Computed values

RhPtAl2 (P4/mmm)
functional: HSE03
density of states within about 0.2 eV of the Fermi energy: 0.208 states/eV per atom
⟨vF⟩: 10.13 10⁵ m/s
VRH shear modulus G: 98.02 GPa
Young's modulus (Voigt–Reuss–Hill average): 254.5 GPa
Poisson's ratio νH in the Hill approximation: 0.298
polycrystalline longitudinal sound velocity: 5.662 km/s

hcp Ir (P63/mmc), +3.6% biaxial strain in the (11-20) plane, other dimensions held
functional: OFR2
density of states within about 0.2 eV of the Fermi energy: 1.347 states/eV per atom
⟨vF⟩: 4.849 10⁵ m/s
strain energy: 91.12 meV per atom
⟨σ∥⟩ (tension positive): 26.04 GPa

AlB2-type ScZn2
functional: LDA
density of states within about 0.2 eV of the Fermi energy: 0.704 states/eV per atom
⟨vF⟩: 4.618 10⁵ m/s

MgY2Cd (P4mm)
functional: PBEsol
density of states within about 0.2 eV of the Fermi energy: 1.066 states/eV per atom
⟨vF⟩: 3.485 10⁵ m/s
VRH shear modulus G: 26.05 GPa
Young's modulus (Voigt–Reuss–Hill average): 65.66 GPa
c11: 64.51 GPa
c12: 30.93 GPa